Crystal	Case	Method	Remark	Mean radius R_1 of the first coordination shell of Sb [Å]	Displacement of the Sb atom from its ideal lattice site [Å]	Total moment μ_tot per dopant [μB]	Average nearest-neighbor distance of the replaced atom in the undoped crystal [Å]
substitutionally doped 2H-MoSe2 (P63/mmc, Sb on Se, site fraction 6.25%, N_Sb = 2.0×10²¹ cm⁻³)	bulk vdW solid, neutral dopant array, undoped-host lattice parameters from r2SCAN+rVV10, site point group 3m	r²SCAN+rVV10	not checked against measurements	2.750	0.27	0.65	2.530